First-principles data

DFT (PBE) predicts that perovskite BaS3Zr (Pnma) (-4.5% equibiaxial strain in (010), other strain components zero) has a mean in-plane stress σ_∥ (positive = tensile) of -8.345 GPa.
rev-vdW-DF2 gives HfMoSeTe3 (P3m1) a density of 7.758 g/cm^3, an average distance from each atom to its closest neighbor of 2.742 angstrom, a unit cell dimension a of 3.644 angstrom, a unit cell dimension c of 13.70 angstrom and a ⟨d⟩ from the Hf site to its 6 NNs of 2.771 angstrom.